Computed values

| crystal | symmetry | system | theory | remark | ΔE<sub>f</sub> [eV] |
|---|---|---|---|---|---|
| Pt<sub>3</sub>Ni<sub>5</sub>GeSi<sub>3</sub> | Pm | neutral platinum vacancy defect (Vac<sub>Pt</sub>) (14-fold site), 24-atom supercell, referenced to the pure elements | DFT-PBEsol | doubtful: a label or description may not fit the structure that was computed | 1.41 |